First-principles data

Ni$_4$Ta$_3$ (I4/mmm, no. 139) (+1.6% biaxial strain in the (110) plane) was studied in EAM (force field) (remark: doubtful: it relaxed to a cell whose proportions differ from the given one's by over 8%), where its energy relative to the unstrained cell equals 5.631 meV/atom and its mean in-plane stress, positive in tension equals 4.016 GPa.